Computed values

crystal; symmetry; case; functional; remark; overall reaction energy per atom removed [eV]
Co (bulk); P63/mmc; etch reaction Co(s) + 2 HCl(g) + 2 NH3(g) → CoCl2(NH3)2(g) + H2(g); RPBE//r2SCAN+rVV10; "only r2SCAN+rVV10 has a lab check's verdict; another spin state is close in energy"; -0.70
HfF4(100) surface; -; reaction Hf* + 4 F* + 4 Zn(C2H5)2(g) → Hf vacancy + Hf(C2H5)4(g) + 4 ZnF(C2H5)(g) at a top Hf atom (originally bonded to 6 F), lateral cell area of 1.52 nm²; HSE06-D3(BJ)//r2SCAN+rVV10; r2SCAN+rVV10 missed its lab check on which materials etch; 8.04